DFT results

Task: estimate the ωB97M-V//ωB97X-D3(BJ) result for the gas-phase protolysis TaCl5 + CH3C(O)OH → Ta(CH3C(O)O)Cl4 + HCl.
Answer: Eckart tunneling correction factor for the highest transition state at 100 °C 1, Eckart tunneling correction factor for the highest transition state at 200 °C 1, Eckart tunneling correction factor for the highest transition state at 300 °C 1 and Eckart tunneling correction factor for the highest transition state at 400 °C 1